First-principles data

Within DFT-r2SCAN, Zr6O2N [P-31m] is found to have a bulk modulus of 173 GPa.
Within DFT-r2SCAN, Mg4MnTaN6 [Cm] is found to have a bulk modulus of 134 GPa.